{"compound": "gallium phosphide (GaP)", "space_group": "F4̄3m", "system": "zinc replacing gallium at the phosphorus core of the Lomer edge dislocation, Burgers vector 1/2⟨110⟩, line along ⟨110⟩, glide plane (001), core structure: 5/7 ring, one defect per 15.4 Å of line", "method": "r²SCAN", "remark": "this method missed its lab check in Si; includes the potential of a charged line, which depends on the cell; the crystal between the cell's cores is strongly sheared", "segregation energy to the dislocation for charge state -1, sign chosen so that positive means attraction [eV]": 0.77}
{"compound": "bixbyite indium oxide", "space_group": "Ia3̄", "system": "interstitial N (Nᵢ), net spin 1 μB at charge +2 and 2 μB at charge +1", "method": "DD-r2SCAN", "remark": "one vibration describes it poorly; such values missed their lab check", "ħω_eff, charge state q = +2, along the +2/+1 configuration coordinate [meV]": 75, "ħω_eff, charge state q = +1, along the +2/+1 configuration coordinate [meV]": 55}
{"compound": "Sr-substituted Pbca ZrO₂ (antipolar orthorhombic), Sr/(all cations) = 6.25%, compensating O vacancy site fraction = 3.12%", "system": "clamped to the polar phase's (001) plane at +2% biaxial strain, in its own lowest orientation, one quasi-random Zr30Sr2O62 cell", "method": "r²SCAN", "remark": "not checked against measurements", "shortest lattice parameter of the pseudocubic cell [angstrom]": 5.015, "intermediate-length cell edge in the pseudocubic setting [angstrom]": 5.180, "maximum pseudocubic lattice parameter [angstrom]": 5.416}
{"compound": "Ge(111), with one H on each top Ge atom", "system": "etch step (*Ge)3Ge(OH) + H2O(g) + NH3(g) → (*Ge)2Ge(OH)2 + *GeH + NH3(g) (H2O breaking the Ge-Ge back bond, with NH3 as the proton's relay), 1.25 nm² cell", "method": "transition-state theory on HSE06-D3(BJ)//r2SCAN+rVV10", "remark": "r2SCAN+rVV10 missed its lab check on barriers", "log10 of the rate constant in s⁻¹ for passage from the adsorbed state through the TS at 25 °C": -31.5, "log10 of the rate constant in s⁻¹ for passage from the adsorbed state through the TS at 250 °C": -13.2, "log10 of the rate constant in s⁻¹ for passage from the adsorbed state through the TS at 600 °C": -3.4}
{"compound": "C₂H₄ adsorbate on the RhAl(110) slab with mixed Al–Rh termination and a pre-existing adlayer of 4.0 Al(CH₃) units per nm²", "system": "1.01 nm² cell", "method": "r2SCAN+rVV10//rev-vdW-DF2", "remark": "the same calculation in rev-vdW-DF2 missed its lab check on clean surfaces; the layer rearranges into a lower form than its reference", "adsorbate binding energy (negative = attractive) [eV]": -1.21, "adsorption energy relative to that on the clean surface (positive = destabilized) [eV]": 0.07}
{"compound": "rutile germanium dioxide", "system": "Tc substitutional on Ge (Tc_Ge), charge +1, spin 1, about C2h symmetry, nucleus: Ge with 6 O at 1.85 to 1.91 Å, 2.93 Å from the atom with the most spin, mean of 2 alike", "method": "PBEsol on HSE06 geometries", "remark": "the ground state is unsure", "⁷³Ge NQCC (eQV_zz/h) [MHz]": 13.8, "Voronoi spin population of the atom [electrons]": 0.017}
{"compound": "m-ZrO₂ (1̄11) slab in vacuum (P21/c, 6 cation layers)", "system": "2×1 cell, bare, doped with 2 Al for Zr and 1 O vacancy per 89 Å² cell, dopants in the outermost cation layer", "method": "one-shot HSE06 on r2SCAN+rVV10 orbitals and geometries", "remark": "not checked against measurements; the k-mesh can miss a band edge", "ionization energy (IE) on the side nearer the dopant atoms [eV]": 7.22, "far-side ionization potential (IP) [eV]": 7.60, "electron affinity of the surface near the dopants [eV]": 2.12, "electron affinity of the far surface [eV]": 2.51, "theoretical bandgap energy (counting any surface states) [eV]": 5.1}
{"compound": "SiMe2(NMe2)2 adsorbed on α-cristobalite SiO2(101) with 4.9 F per nm²", "system": "coverage 0.61 per nm², intact", "method": "r2SCAN+rVV10", "remark": "not checked against measurements", "electronic adsorption energy ΔE_ads, exothermic negative [eV]": -0.59}
{"compound": "wurtzite aluminum nitride", "space_group": "P6₃mc", "system": "complex formed by a S substitutional on N and a Si substitutional on Al (S_N–Si_Al), charge +1, spin 1/2, about Cs symmetry, nucleus: Al with 4 N at 1.89 to 1.93 Å, 3.28 Å from the atom with the most spin", "method": "PBEsol on HSE06 geometries", "Voronoi spin population of the atom [electrons]": 0.018}
{"compound": "HZO (HfZrO₄)", "space_group": "Pc", "system": "Au substitutional on Hf (Au_Hf), net spin 0 μB at charge -3 and 1 μB at charge -4", "method": "r²SCAN", "remark": "it has rearranged away from the named sites; one charge is never the lowest (negative U); the host also self-traps holes; such values missed their lab check", "emission linewidth at 0 K for hole capture by the -4 charge state [eV]": 0.44}
{"compound": "gas-phase reaction [ZnH(OMe)]2 → 2 ZnH(OMe)", "method": "a collision-limit estimate on r2SCAN-D4//PBE0-D3(BJ)", "remark": "not checked against measurements", "log10 of an upper bound on the high-pressure rate constant in s⁻¹ at 200 °C": -0.1, "log10 of an upper bound on the high-pressure rate constant in s⁻¹ at 300 °C": 3.1, "log10 of an upper bound on the high-pressure rate constant in s⁻¹ at 400 °C": 5.3}
{"compound": "bare GaN(10-10)", "system": "ordered monolayer of the alcohol C18H38O (R-OH → RO* + H*, R = octadecyl, H* on a surface anion), 2.43 molecules per nm², 2 per cell", "method": "rev-vdW-DF2", "remark": "this kind of calculation missed its lab check", "monolayer thickness (top atom of the uncoated surface to top atom of the molecules, excluding H) [angstrom]": 11.1}
{"compound": "magnesium oxide (MgO)", "space_group": "Fm3̄m", "system": "cleavage along the (210) plane, with a stepped cut in a cell of 4.20 × 9.38 Å", "method": "PBEsol on rescaled r2SCAN geometries", "remark": "not checked against measurements", "relaxed W_sep (two-surface total, lowest-energy r2SCAN geometry found) [J m-2]": 3.03}
{"compound": "wurtzite AlN with Mg on 16.7% of the cation sites and Ti on 16.7% of the cation sites", "system": "(0001) film at -2% biaxial strain, one quasi-random Al32Mg8Ti8N48 cell, lowest unconstrained path found for polarization reversal in 48 formula units", "method": "HSE06 on r2SCAN+rVV10 geometries", "remark": "not checked against measurements", "polarization reversal barrier [meV per formula unit]": 76.6}
{"compound": "zinc-blende InP", "space_group": "F-43m", "system": "O on P's site next to O on P's site, charge +1, spin 1/2, about Cs symmetry, nucleus: O with 4 In at 2.27 to 2.43 Å, part of the defect, 2.43 Å from the atom with the most spin", "method": "HSE06", "remark": "this charge is never the stable one", "smallest-magnitude principal value of the ¹⁷O hyperfine tensor [MHz]": -97.7, "¹⁷O principal hyperfine coupling constant (middle by magnitude) [MHz]": -98.2, "oxygen-17 hyperfine interaction tensor eigenvalue farthest from zero [MHz]": -126, "core-polarization contribution to the ¹⁷O isotropic hyperfine coupling constant [MHz]": 5.90}
{"compound": "α-Al2O3", "space_group": "R-3c", "system": "N on O's site next to Y on Al's site, charge +1, atom: N with 1 O at 1.57 Å, 3 Al at 1.89 to 1.94 Å and 1 Y at 2.19 Å, part of the defect", "method": "PBEsol ΔSCF on r2SCAN geometries", "remark": "such values missed their lab check", "N 1s core-level shift with respect to N_O in the -1 charge state [eV]": 4.45}
{"compound": "gaseous FeI(CO)", "system": "name: carbonyliodoiron", "method": "binary-encounter-Bethe (BEB) theory on G0W0 levels//ωB97X-D3(BJ)", "remark": "not checked against measurements", "total EI cross section (10 eV) [Å²]": 0.404, "total EI cross section (12 eV) [Å²]": 1.47, "total EI cross section (15 eV) [Å²]": 3.09, "total EI cross section (20 eV) [Å²]": 5.38, "total EI cross section (30 eV) [Å²]": 8.75, "total EI cross section (50 eV) [Å²]": 11.4}
{"compound": "lone Pt adatom on TiN(111) with a complete NH adlayer where the next N atoms would sit", "method": "transition-state theory on r2SCAN+rVV10", "remark": "this method missed its lab check on barriers; a lower site may have been missed; the adatom is metastable, as it's lower once it enters or rearranges the surface; it has partly or wholly broken a bond of the surface; an idealized termination; the prefactor is assumed, and may be tenfold off", "rate constant k_hop(25 °C) per path, easiest direction [s⁻¹]": 3.5e+10, "rate constant k_hop(100 °C) per path, easiest direction [s⁻¹]": 1.2e+11}
{"compound": "interstitially incorporated Mo in amorphous ZrO₂", "system": "mean over cells' lowest sites", "method": "r²SCAN", "remark": "not checked against measurements; a learned potential made the glass; an electronic state is unsure; charge or spin leaves the guest in some cells", "(+2/0) charge transition level above the VBM [eV]": 3.24}
{"compound": "LiF(100) surface", "system": "reaction Li* + F* + CH3SH(g) → Li vacancy + Li(SCH3)(g) + HF(g) at a top Li atom (originally bonded to 5 F), 1.18 nm² cell", "method": "r2SCAN+rVV10", "remark": "this method missed its lab check on which materials etch", "ΔE_overall per atom removed [eV]": 4.97}
{"compound": "amorphous Ga2O3", "system": "Ga atom (bonded to 5 O; 2.79 Å from the defect) at interstitial H (charge +1; as a hydroxyl; nearest metals Ga at 2.4 Å, Ga at 2.5 Å, Ga at 2.8 Å, Ga at 3.0 Å and Ga at 3.1 Å)", "method": "HSE06 on r2SCAN geometries", "remark": "such values missed their lab check; a learned potential made the glass; includes a lasting rearrangement of the glass", "⁷¹Ga quadrupolar coupling constant C_Q [MHz]": -16.9}
{"compound": "reaction SiH2Cl2* → SiH2Cl* + Cl* on Si-terminated PtSi(011) (axes b < a < c) precovered with 3.8 CH3 per nm²", "system": "1.58 nm² cell", "method": "RPBE//rev-vdW-DF2", "remark": "not checked against measurements", "reaction energy relative to isolated adsorbed species, without coadsorbate interactions [eV]": -1.20}
{"compound": "underdense amorphous InGaZnO₄ of density 5.53 g/cm³", "system": "O atom (neighbours Ga at 1.82 Å (which has 4 O), In at 2.13 Å (3 O), In at 2.20 Å (6 O); 2.95 Å from the defect) at an O vacancy with one H 2.7 Å away (charge -1; as H on metal; the missing O was bonded to 2 In and 1 Zn; the metals nearest to the vacant site are Zn at 1.7 Å, In at 1.7 Å, In at 2.3 Å, Zn at 3.2 Å and In at 3.3 Å)", "method": "LAK ΔSCF on r2SCAN geometries", "remark": "not checked against measurements; a learned potential made the glass; metals trap two of the electrons, and in HSE06 such forms are almost never as stable as charge +1; without the cell's charged background, about 0.2 eV higher per unit of positive charge", "O 1s BE shift vs. mean O BE of the defect-free film [eV]": -0.32}
{"compound": "bixbyite yttrium oxide", "system": "Ga–vacancy pair moving on the Y sublattice, path: the lowest for long-range travel, charge -3", "method": "HSE06", "remark": "a rival form or path lies close; not checked against measurements", "minimum eigenvalue of ΔP_ij = P_ij(saddle) − ⟨P_ij(ground state)⟩, averaged over orientations, P being the elastic dipole tensor (positive for expansion) [eV]": -3.5, "ΔP_2 (ΔP_1 ≤ ΔP_2 ≤ ΔP_3), principal values of the saddle-point elastic dipole minus the orientation-averaged ground-state dipole, positive = expansive [eV]": 13.5, "highest principal value of the activation elastic dipole tensor (saddle point minus orientation-averaged ground state, positive for expansion) [eV]": 16.4}